## CuTiO2 (P-1, triclinic)
r²SCAN+U results
calculated density: 5.20 g/cm^3
energy above the lowest-energy combination of other phases: 149 meV/atom